Computed values

1. Rb₄KNaAs₂ (rubidium potassium sodium arsenide) (P-6m2, #187): r2SCAN meta-GGA calculated band gap 0.23 eV
2. AlIn₄P₂Sb₃ (Cm, #8): HISS calculated band gap 0.87 eV
3. (100)-oriented intermetallic Au₅Ag₂Cu surface (I4/mmm, #139), 6.0 Å thick: HSE06 hybrid DFT calculated band gap 0.00 eV
4. (11-20)-oriented intermetallic Mg₃Pd surface (P6₃/mmc, #194), 4.6 Å thick: DFT (PBEsol) calculated band gap 0.00 eV
5. intermetallic TiCu₃ (P6₃/mmc, #194): DFT (PBEsol) calculated band gap 0.00 eV
6. CoCu2Al4 (Cm): HISS calculated band gap 0.00 eV
7. uranium oxysulfide (P4/nmm, #129): DFT (PBEsol) (remark: doubtful) calculated band gap 0.00 eV
8. intermetallic RhCu₄Al₅ (P4/m, #83): HISS calculated band gap 0.00 eV
9. ScCo₄Sb₂ (scandium cobalt antimonide) (P4₂/mnm, #136): HSEsol calculated band gap 0.00 eV
10. Ta₅Cu₄Ge₄ (tantalum copper germanide) (I4/m, #87), (101) face, 3.4 Å thick: HSE06 hybrid DFT calculated band gap 0.00 eV
11. (010)-oriented intermetallic La₃Rh₂In₃ surface (C2/m, #12), 11.9 Å thick: HSE06 hybrid DFT calculated band gap 0.00 eV
12. BaLaFeO₄ (barium lanthanum iron oxide) (I4mm, #107), (100) face, 9.4 Å thick: DFT (PBEsol) calculated band gap 0.00 eV